Computed values

According to B2GP-PLYP-D3(BJ)//ωB97X-D3(BJ), the gas-phase ion-pair formation e⁻ + TeMe(NEt2) → TeMe⁻ + NEt2⁺ (rearranged) + e⁻ (remark: not checked against measurements) has a thermochemical reaction threshold ΔE(0 K) of 5.16 eV.
According to CCSD(T)//ωB97X-D3(BJ), the gas-phase dissociative ionization e⁻ + Si(SiMe3)Cl3 → Si(SiMe3)Cl2⁺ + Cl + 2 e⁻ (remark: not checked against measurements) has a thermochemical reaction threshold ΔE(0 K) of 11.38 eV.
At the PBE0-D3(BJ)//ωB97X-D3(BJ) level, the gas-phase dissociative ionization e⁻ + CoCp(CO)(thf) → CoCp(thf) + CO⁺ + 2 e⁻ (thf: tetrahydrofuran) (remark: not checked against measurements; the double hybrid and the other functionals disagree; a ground state's spin is unsure) shows a thermochemical reaction threshold ΔE(0 K) of 15.47 eV.
According to r²SCAN-D4//ωB97X-D3(BJ), the gas-phase dissociative electron attachment e⁻ + SbH2(OSiMe3) → SbH2⁻ + OSiMe3 (remark: not checked against measurements) has a thermochemical reaction threshold ΔE(0 K) of 1.92 eV.